DFT results

1. alpha-cristobalite SiO2 (101) surface carrying 4.9 × 10¹⁴ single silanols/cm², gain peak (mostly the antisymmetric N-C stretch of CH2 bonded to C and N; the lower in wavenumber of 2 such) in the infrared difference spectrum (after less before, reacting groups only, field normal to the surface, 20 cm-1 line width) of the step O-H* + Hf(NEt2)4 → O-Hf(NEt2)3* + HNEt2, simulation cell of 1.6 nm²: r²SCAN+rVV10 (remark: such values missed their lab check in r2SCAN+rVV10; the product may have lower forms) harmonic wavenumber 1144 cm-1
2. amine-functionalized monoclinic HfO2(001) (3.8 bridging NH2 per nm², 3.8 bridging OH per nm²), band of the symmetric N-H stretch of NH2 bonded to two Hf (2 modes per cell) at the reacting site before the step N-H* + MoO2Cl2 → N-MoO2Cl* + HCl, simulation cell of 1.1 nm²: r²SCAN+rVV10 (remark: such values missed their lab check in r2SCAN+rVV10) harmonic wavenumber (intensity-weighted mean) 3474 cm-1, anharmonic wavenumber (Morse estimate) 3316 cm-1, harmonic wavenumber with D in place of H 2512 cm-1